When Al2VO4 (space group P4122) is calculated with the spin-polarised Bethe-Salpeter equation (on G0W0's levels from HSE06), the energy of the lowest d-d exciton by the Bethe-Salpeter equation is 1.52 eV.